Computed values

1. ScTi5N4 [P-1]: PBEsol bulk modulus K 197 GPa